Simulation summary

| compound | space group | method | result |
|---|---|---|---|
| CoNi2Zn3 | P4/mmm, #123 | HSE06 hybrid DFT | c33 223.4 GPa; c44 112.6 GPa; VRH Poisson's ratio 0.303 |
| Li3Lu3Zn2Ag | P-62m, #189 | DFT (PBEsol) | c33 85.17 GPa; c44 18.56 GPa; highest zone-center phonon frequency of the computed cell 424.2 cm-1; alloy formation enthalpy from the P-62m parent compounds LiLuZn and LiLuAg 0.270 meV per atom; VRH Poisson's ratio 0.347; vL (polycrystal) 3.189 km s⁻¹ |
| NbRuSi2 | P4/nmm | HSE06 hybrid DFT | c33 306.3 GPa; c44 106.9 GPa; VRH Poisson's ratio 0.258; vL (polycrystal) 6.550 km s⁻¹; transverse wave speed cT in a polycrystalline solid 3.742 km s⁻¹; Debye temperature ΘD from the average sound velocity 504.6 K |
| Sr2PtCu3 | R-3m, #166 | HSE06 hybrid DFT | c33 105.4 GPa; c44 29.15 GPa; VRH Poisson's ratio 0.374; vL (polycrystal) 3.309 km s⁻¹; transverse wave speed cT in a polycrystalline solid 1.485 km s⁻¹; Debye temperature ΘD from the average sound velocity 184.2 K |
| Sr2CaS3 | P-3m1, #164 | r2SCAN meta-GGA | c33 95.37 GPa; c44 44.56 GPa; VRH Poisson's ratio 0.225; vL (polycrystal) 5.627 km s⁻¹; transverse wave speed cT in a polycrystalline solid 3.353 km s⁻¹; Debye temperature ΘD from the average sound velocity 372.4 K |
| SrMnIrP2 | I-4m2, #119 | r2SCAN meta-GGA | c33 95.31 GPa; c44 36.46 GPa; VRH Poisson's ratio 0.271; vL (polycrystal) 4.735 km s⁻¹; transverse wave speed cT in a polycrystalline solid 2.656 km s⁻¹; Debye temperature ΘD from the average sound velocity 336.8 K |
| Li3CuCl4 | I-42m, #121 | r2SCAN meta-GGA | c33 37.94 GPa; c44 14.36 GPa; VRH Poisson's ratio 0.360; vL (polycrystal) 4.318 km s⁻¹; transverse wave speed cT in a polycrystalline solid 2.020 km s⁻¹; Debye temperature ΘD from the average sound velocity 249.3 K |
| WPd3In2 | P4/mmm, #123 | HSE06 hybrid DFT | c33 204.2 GPa; c44 81.58 GPa; VRH Poisson's ratio 0.355; vL (polycrystal) 4.415 km s⁻¹; transverse wave speed cT in a polycrystalline solid 2.093 km s⁻¹; Debye temperature ΘD from the average sound velocity 275.5 K |
| CaMg2P2O8 | P-3, #147 | WC | c33 129.1 GPa; c44 28.35 GPa; VRH Poisson's ratio 0.349; vL (polycrystal) 7.027 km s⁻¹; transverse wave speed cT in a polycrystalline solid 3.381 km s⁻¹; Debye temperature ΘD from the average sound velocity 475.8 K |
| Ta3Mo5 | P-4m2, #115 | DFT (PBEsol) | c33 437.4 GPa; c44 89.48 GPa; VRH Poisson's ratio 0.320; vL (polycrystal) 5.472 km s⁻¹; transverse wave speed cT in a polycrystalline solid 2.815 km s⁻¹; Debye temperature ΘD from the average sound velocity 371.9 K |
| B2AsBi | P-4m2, #115 | DFT (PBEsol) | c33 201.1 GPa; c44 100.2 GPa; VRH Poisson's ratio 0.181; vL (polycrystal) 5.405 km s⁻¹; transverse wave speed cT in a polycrystalline solid 3.374 km s⁻¹; Debye temperature ΘD from the average sound velocity 433.2 K |
| Ca5Bi2O2 | P4/mmm, #123 | HISS+SOC | c33 110.7 GPa; c44 36.30 GPa; highest zone-center phonon frequency of the computed cell 451.3 cm-1; VRH Poisson's ratio 0.235; vL (polycrystal) 4.541 km s⁻¹; transverse wave speed cT in a polycrystalline solid 2.672 km s⁻¹ |
| TiVP | P-62m | DFT (PBEsol) | c33 288.8 GPa; c44 129.7 GPa; VRH Poisson's ratio 0.275; vL (polycrystal) 7.911 km s⁻¹; transverse wave speed cT in a polycrystalline solid 4.404 km s⁻¹; Debye temperature ΘD from the average sound velocity 618.4 K |
| Ti2NAs | P63/mmc, #194 | HSE06 hybrid DFT | c33 376.3 GPa; c44 165.8 GPa; VRH Poisson's ratio 0.241; vL (polycrystal) 7.810 km s⁻¹; transverse wave speed cT in a polycrystalline solid 4.560 km s⁻¹; Debye temperature ΘD from the average sound velocity 647.2 K |
| MoW3N8 | P-6m2, #187 | HSE06 hybrid DFT | c33 1097 GPa; c44 247.8 GPa; highest zone-center phonon frequency of the computed cell 1165 cm-1; alloy formation enthalpy from the P-6m2 parent compounds MoN2 and WN2 -1.823 meV per atom; VRH Poisson's ratio 0.234; vL (polycrystal) 8.056 km s⁻¹ |
| Ta3Mo2Co | P4/mmm, #123 | DFT (PBEsol) | c33 399.7 GPa; c44 50.16 GPa; VRH Poisson's ratio 0.365; vL (polycrystal) 4.887 km s⁻¹; transverse wave speed cT in a polycrystalline solid 2.251 km s⁻¹; Debye temperature ΘD from the average sound velocity 302.6 K |